DFT results

Formula  Space group  Case  Functional  Remark  Result
periclase (MgO)  -  manganese-for-magnesium substitution  DD-RSH-CAM  this charge state isn't settled  closest manganese–oxygen distance, charge state 0 2.16 angstrom; Mn off-site displacement, q = 0 0.00 angstrom
ZnInGaO4  R3m  Mn on In's site  HSE06  this charge state isn't settled  closest manganese–oxygen distance, charge state +1 1.95 angstrom; Mn off-site displacement, q = +1 0.01 angstrom; closest manganese–oxygen distance, charge state 0 1.99 angstrom; Mn off-site displacement, q = 0 0.01 angstrom; closest manganese–oxygen distance, charge state -1 2.21 angstrom; Mn off-site displacement, q = -1 0.02 angstrom
bixbyite In2O3  Ia-3  interstitial Mn  r2SCAN  this charge state isn't settled  closest manganese–oxygen distance, charge state +4 1.89 angstrom; closest manganese–oxygen distance, charge state +3 1.93 angstrom; closest manganese–oxygen distance, charge state +2 2.11 angstrom